Calculated properties

- HfN [Fm-3m], Mn migration by the vacancy mechanism, on Hf's site, paired with a vacancy of Hf, rich limits set by the pure elements or spontaneous vacancies, ignoring other compounds: RPBE on r2SCAN geometries (remark: the same calculation in r2SCAN missed its lab check; diffusion in real samples may be far faster) activation energy of diffusion with equilibrium vacancies (Hf-rich) 3.92 eV, activation energy of diffusion with equilibrium vacancies (N-rich) 3.15 eV
- trigonal Ta2N [P-31m], tin diffusion by exchange with a vacancy, Ta-substitutional, in a pair with V_Ta, rich limits at Δμi = 0 or zero vacancy formation energy, whichever is reached first, without other compounds: optB86b-vdW on r2SCAN geometries (remark: the same calculation in r2SCAN missed its lab check; diffusion in real samples may be far faster) activation energy of diffusion with equilibrium vacancies (Ta-rich) 5.93 eV, activation energy of diffusion with equilibrium vacancies (N-rich) 4.39 eV
- hexagonal TaSi2 [P6222], sodium diffusion by exchange with a vacancy, Si-substitutional, in a pair with V_Si, rich limits at Δμi = 0 or zero vacancy formation energy, whichever is reached first, without other compounds: PBEsol on r2SCAN geometries (remark: the same calculation in r2SCAN missed its lab check; diffusion in real samples may be far faster) activation energy of diffusion with equilibrium vacancies (Ta-rich) 2.35 eV, activation energy of diffusion with equilibrium vacancies (Si-rich) 3.22 eV
- cubic RuTi [Pm-3m], aluminum diffusion by exchange with a vacancy, Ru-substitutional, in a pair with V_Ru, rich limits at Δμi = 0 or zero vacancy formation energy, whichever is reached first, without other compounds: r2SCAN meta-GGA (remark: this method missed its lab check; a structure wasn't relaxed in its final electronic state; an upper bound; diffusion in real samples may be far faster) activation energy of diffusion with equilibrium vacancies (Ru-rich) 7.19 eV, activation energy of diffusion with equilibrium vacancies (Ti-rich) 5.49 eV
- tetragonal Ti2N [P42/mnm], aluminum diffusion by exchange with a vacancy, Ti-substitutional, in a pair with V_Ti, rich limits at Δμi = 0 or zero vacancy formation energy, whichever is reached first, without other compounds: optB86b-vdW on r2SCAN geometries (remark: the same calculation in r2SCAN missed its lab check; diffusion in real samples may be far faster) activation energy of diffusion with equilibrium vacancies (Ti-rich) 5.94 eV, activation energy of diffusion with equilibrium vacancies (N-rich) 3.76 eV
- hexagonal Ru [P63/mmc], silicon diffusion by exchange with a vacancy, on the Ru sublattice, in a pair with one Ru vacancy: optB86b-vdW on r2SCAN geometries (remark: the same calculation in r2SCAN missed its lab check on differences between solutes) activation energy of diffusion with equilibrium vacancies 4.34 eV, activation energy of diffusion at a fixed vacancy concentration 1.41 eV
- cubic NiAl [Pm-3m], cobalt diffusion by exchange with a vacancy, Al-substitutional, in a pair with V_Al, rich limits at Δμi = 0 or zero vacancy formation energy, whichever is reached first, without other compounds: PBEsol on r2SCAN geometries (remark: the same calculation in r2SCAN missed its lab check; an upper bound; diffusion in real samples may be far faster) activation energy of diffusion with equilibrium vacancies (Ni-rich) 2.76 eV, activation energy of diffusion with equilibrium vacancies (Al-rich) 3.88 eV
- Ta [Im-3m], Ni migration by the vacancy mechanism, on Ta's site, paired with a vacancy of Ta: PBEsol on r2SCAN geometries (remark: the same calculation in r2SCAN missed its lab check on differences between solutes) activation energy of diffusion with equilibrium vacancies 4.26 eV, activation energy of diffusion at a fixed vacancy concentration 0.98 eV